According to r2SCAN+rVV10, the band of the bend of SiH bonded to Ge and two Si (2 modes per cell) at the reacting site after the step SiH2Cl2(g) → SiHCl2* + H* (at the two atoms of one dimer (bare Si and bare Ge)) on silicon (001) (clean, 2x1 reconstruction) (computational cell 2.4 nm² in area) (remark: the product may have lower forms) has a position of the band's lowest-lying mode in the harmonic approximation of 601 cm-1 and a highest harmonic normal-mode frequency within the band of 622 cm-1.

At the r2SCAN+rVV10 level, the band of the antisymmetric C-H stretch of CH3 bonded to C (the lower in wavenumber of 2 such; 2 modes per cell) at the reacting site after the step O-H* + Hf(MeCp)2Me(OMe) → O-Hf(MeCp)2(OMe)* + CH4 on Q³ α-cristobalite SiO2(101) surface (4.9 SiOH nm⁻²) (computational cell 1.6 nm² in area) (remark: such values missed their lab check in r2SCAN+rVV10; the product may have lower forms) shows a position of the band's lowest-lying mode in the harmonic approximation of 3082 cm-1 and a highest harmonic normal-mode frequency within the band of 3092 cm-1.

At the r2SCAN+rVV10 level, the band of the scissor of NH2 bonded to Hf and Si (the lower in wavenumber of 2 such; 2 modes per cell) at the reacting site after the step N-H* + Hf(OMe)4 → N-Hf(OMe)3* + MeOH on (0001) face of beta-Si3N4 carrying 6.0 NH2 sites and 6.0 NH sites per nm² (computational cell 1.5 nm² in area) (remark: such values missed their lab check in r2SCAN+rVV10; the product may have lower forms) shows a position of the band's lowest-lying mode in the harmonic approximation of 1546 cm-1 and a highest harmonic normal-mode frequency within the band of 1552 cm-1.